Simulation summary

r²SCAN+rVV10 predicts that RaIrCl6 in C2/c has an enthalpy of formation of -1.56 eV/atom.